- Fe3RuTa2 (#194): PBEsol+DMFT computed bandgap energy 0.00 eV
- Al4PdSi (110) surface (#141), slab thickness = 10.5 Å: GGA-PBEsol computed bandgap energy 0.00 eV
- MnScCsBr6 (#149): r²SCAN net magnetic moment μ 0.56 μB/atom
- Co3ZrSi2 (#12), neutral hydrogen in an interstitial position (H_{i}), simulation box of 36 atoms: HSE near-Fermi-level density of states (DOS, window half-width ≈ 0.4 eV) 0.336 states/eV per atom
- Sn4AgPd (#123), indium-for-tin substitution (In_{Sn}), site fraction 1/16: HSEsol near-Fermi-level density of states (DOS, window half-width ≈ 0.4 eV) 0.376 states/eV per atom
- SnGe3Si10 (#8), neutral antisite tin on the germanium sublattice (Sn_{Ge}) (site 2 of 3), simulation box of 28 atoms: HSE computed width of the largest electronic gap close to E_F 0.806 eV, computed occupied-unoccupied gap 0.806 eV
- HgGeSe (P3m1), (11-20) surface, 9.8 Å film: GGA-PBEsol surface energy γ 0.24 J/m2
- LiSrP (P-6m2): r2SCANh computed width of the largest electronic gap close to E_F 1.608 eV, computed occupied-unoccupied gap 1.608 eV
- ordered Ba0.5Sr0.5FeO3 (#123), neutral missing barium atom (v_{Ba}), simulation box of 40 atoms: GGA-PBEsol near-Fermi-level density of states (DOS, window half-width ≈ 0.4 eV) 0.343 states/eV per atom, spin polarization near the Fermi level -21.98 %, largest local magnetic moment (spin contribution) 2.724 μB
- Ga2Pt2Ca (100) surface (#129), slab thickness = 4.1 Å: r2SCAN+rVV10 surface energy γ 1.27 J/m2
- Na3H2I, (100) film, about 9 Å thick (on the ordered crystal's own axes): HSE ionization potential (IP) 5.40 eV
- rhombohedral GaLaO3: GGA-PBEsol a 5.523 Å, c lattice constant 13.27 Å; vs experimental value: a = 5.579, c = 13.54 Å (high-temperature, LaAlO3 type, high-temperature phase, hexagonal axes)
- L12 Co3V, rhodium-for-cobalt substitution (Rh_{Co}), site fraction 1/24: LDA near-Fermi-level density of states (DOS, window half-width ≈ 0.4 eV) 1.051 states/eV per atom
- Cu4PdMg5 (110) surface (#123), slab thickness = 6.6 Å: r2SCAN+SOC near-Fermi-level density of states (DOS, window half-width ≈ 0.2 eV) 0.368 states/eV per atom
- InNb2Ti2, (010)-oriented film, approximately 11 Å thick, indexed in the ordered unit cell, with Ga on the outermost In sites: r²SCAN (remark: doubtful: the cells may be in different spin or electronic states, so their differences needn't come from the stated change) electron work function 4.12 eV
- ZnCaSO (#25): WC volume 16.8 A^3/atom
- Ga3In3As4Sb2 (#6), selenium-for-arsenic substitution (Se_{As}) (site 4 of 4), site fraction 1/8: LDA (remark: doubtful) ΔE_sub -0.12 eV
- TiPSe, (001) film, about 12 Å thick (on the ordered crystal's own axes), with Te for the outermost Se: GGA-PBEsol near-Fermi-level density of states (DOS, window half-width ≈ 0.2 eV) 0.357 states/eV per atom
- ZnGa2PoTe3 (Cm): LDA (remark: doubtful: the gap is so narrow that the bands may be inverted) harmonic mean of the directional hole effective masses 0.224 m₀
- W2TaS4Se2, vanadium-for-tantalum substitution in a sheet, site fraction 1/5: r²SCAN (remark: doubtful: the cells may be in different spin or electronic states, so their differences needn't come from the stated change) near-Fermi-level density of states (DOS, window half-width ≈ 0.4 eV) 0.262 states/eV per atom
- GaAlBAs3 (Cm), (010) surface, 7.5 Å film: WC ionization potential (IP) 4.99 eV
- fluorite-type Sn2Pt (110) surface (#225), slab thickness = 6.8 Å: HSE12s+SOC near-Fermi-level density of states (DOS, window half-width ≈ 0.2 eV) 0.510 states/eV per atom
- Ni4BaO8 (#166): GGA-PBEsol near-Fermi-level density of states (DOS, window half-width ≈ 0.4 eV) 0.662 states/eV per atom, spin polarization near the Fermi level 54.20 %, largest local magnetic moment (spin contribution) 0.719 μB
- FeCoNi (Pnma), (001) surface, 7.4 Å film: GGA-PBEsol electron work function 4.23 eV